First-principles data

With MS-B86bl, we obtain for hexagonal Hf3PtSb2Zr3 in P-62m a density of states within about 0.2 eV of the Fermi energy of 0.594 states/eV per atom.
Calculations on trigonal HfMo3N6W2 in P3m1 with hybrid DFT (HSE06) yield a calculated bandgap energy of 0.00 eV.
Calculations on trigonal AgCuNiSn2 in P3m1 with RPA@r2SCAN yield a formation energy from the elements of -0.06 eV/atom.
With PET-OMat-S (machine-learned potential), we obtain for monoclinic AlGaLi2Te4 in Pc a lowest zone-center optical phonon frequency (negative if imaginary) of 38.55 cm⁻¹.